Calculations on a free-standing 2D crystal of VSSe (P63mc) (2 layers) with PBE+D3(BJ) (remark: doubtful) yield a vacuum work function of 5.85 eV.
Calculations on rock salt nickel hydride(1 1 0) (11.7 Å film) with r2SCAN meta-GGA yield a vacuum work function of 4.43 eV.